PBEsol predicts that C4Ge2HfTi in P3m1, trigonal (constrained to the HfTiSi2C4 lattice) (remark: doubtful) has a ⟨ε∞⟩ of 13.22 and an orientationally averaged refractive index in the long-wavelength limit of 3.636.

r2SCAN+SOC predicts that MoW in P21/m, monoclinic has an average DOS within approximately ±0.4 eV of the Fermi level of 0.503 states/eV per atom.

SG4 predicts that C3GeSi5Sn3 in Cm, monoclinic has a computed electronic band gap of 0.0 eV.

MACE-MPA-0 (machine-learned potential) predicts that wurtzite indium monophosphide in P63mc, hexagonal (uniaxial strain ε = -2.4% along [11-20]) has an E_strain of 3.682 meV/atom and a uniaxial stress (+ tensile, − compressive) of -1.859 GPa.

LDA gives stannite CdCu2SiTe4 in I-42m, tetragonal (under biaxial strain of +3% in the (110) plane) an E_strain of 15.74 meV/atom and a direction-averaged in-plane stress σip (positive for tension) of 3.023 GPa.

r2SCAN-L gives CaAg2In in Fm-3m (at 6 GPa) a volume per atom of 20 Å^3/atom.

r2SCAN gives 27R-carborundum in R3m, rhombohedral (uniaxial strain ε = -1.5% along [1-100]) a lowest Γ-point phonon frequency excluding acoustic modes (imaginary reported as negative) of 102.4 cm^-1.

r2SCAN gives AuBaO2 in P63/mmc, hexagonal (shear strain of +3.38% between the [0001] and [11-20] directions) a lowest Γ-point phonon frequency excluding acoustic modes (imaginary reported as negative) of 25.17 cm^-1.

r2SCAN gives NbCuNi6 in Cmmm a computed electronic band gap of 0.0 eV.

r2SCAN predicts that HfMgZnZr in P4mm, tetragonal has a ρ of 7.330 g cm⁻³, a mean NN distance of 2.899 Å, a lattice constant a of 3.184 Å, a lattice parameter c of 8.031 Å and an average of the 8 shortest interatomic distances from the Zn site of 2.845 Å.

TASK gives Ag4S4Ti in I-42m, tetragonal a computed electronic band gap of 1.8 eV.

r2SCAN gives PtPd6Cu in Fm-3m a ΔEf of -0.1 eV/atom.